Computed values

Compound; Symmetry; System; Method; Remark; Result
K2CdF2Br2; P4/mmm, no. 123; on the lattice of K2CdF2I2; LDA; -; electron effective mass 0.50 m_0
CdHgZnS3; P3m1, no. 156; -1% biaxial strain in the (0001) plane; Stillinger-Weber (force field); -; atomic volume 22.8 Å3/atom
ZrNbC2; R-3m; -; LDA; -; atomic volume 11.7 Å3/atom
ordered Sn0.2Si0.8C; Imm2, no. 44; +1% biaxial strain in the (001) plane, other dimensions held; MACE-MPA-0 (machine-learned potential); -; "E_strain 3.190 meV per atom; mean in-plane stress (negative in compression) 4.334 GPa"
Hf3Zr2CN4; Immm, no. 71; +2.4% biaxial strain in the (001) plane; PBEsol; -; "length of lattice vector a 3.286 Å; unit cell dimension b 4.645 Å; c lattice constant 15.84 Å; ρ 10.80 g/cm³; avg. NN distance r_NN 2.275 Å; shortest bond length from Zr to its first coordination sphere 2.294 Å"
CaZn3O4; R3m; -; HSE06+D4; -; computed electronic band gap 2.68 eV
ordered SrHf0.5Ti0.5O3; P4/mmm, no. 123; at 12 GPa; mBJ; doubtful; hole eff. mass (directional harmonic avg.) 1.396 m_0
HgZn5STe5; P3m1, no. 156; -; PBEsol; -; "elastic constant C44 17.94 GPa; Voigt-Reuss-Hill Poisson ratio ν_VRH 0.318; longitudinal sound velocity v_l (polycrystalline) 3.591 km/s; transverse sound velocity v_t of the polycrystalline aggregate 1.854 km/s; Debye temperature (elastic) 204.9 K"